Calculated properties

1. In4NPAs2 (space group P-42m), Si-for-As substitution, 1 out of 8: HSE06 density of states within about 0.4 eV of the Fermi level 0.129 states/eV per atom
2. NbAu6Ni (space group P4/mmm): r2SCAN density of states within about 0.4 eV of the Fermi level 1.157 states/eV per atom, largest spin moment on one atom 0.000 μB
3. Pd13Al9 (space group P-3m1), Au substituting for Pd (site 1 of 4), 1 in 26: HSE06 density of states within about 0.4 eV of the Fermi level 0.229 states/eV per atom
4. Zr2Si (dizirconium silicide) (space group I4/mcm), vanadium-for-Zr substitution, 1 out of 16: MGGAC density of states within about 0.4 eV of the Fermi level 0.478 states/eV per atom
5. Co4CuPt3Ni6 (space group P1): HSE06 density of states within about 0.4 eV of the Fermi level 0.302 states/eV per atom, spin polarisation near the Fermi level -31.18 %, largest spin moment on one atom 2.280 μB
6. LaYPd5Ga2 (space group P4/mmm), Si-for-Ga substitution, 1 out of 8: PBEsol density of states within about 0.4 eV of the Fermi level 0.493 states/eV per atom
7. C15 TiCr2: LAK density of states within about 0.4 eV of the Fermi level 0.553 states/eV per atom
8. VSn3S4Se4 (space group P2/m): r2SCAN density of states within about 0.4 eV of the Fermi level 0.269 states/eV per atom, spin polarisation near the Fermi level 48.07 %, largest spin moment on one atom 1.263 μB
9. Hf2NbC3 (space group P-3m1), Ti-for-Nb substitution, 1 out of 4: BEEF-vdW density of states within about 0.4 eV of the Fermi level 0.240 states/eV per atom
10. Pt2Te3 (space group R-3c), neutral Te interstitial, supercell size: 30 atoms: PBEsol density of states within about 0.4 eV of the Fermi level 0.509 states/eV per atom
11. Ni3Sn (space group P63/mmc), Sb substituting for Sn, 1 in 6: r2SCAN+SOC density of states within about 0.4 eV of the Fermi level 0.780 states/eV per atom
12. La3O8 (space group P-31m): AM05+U density of states within about 0.4 eV of the Fermi level 1.637 states/eV per atom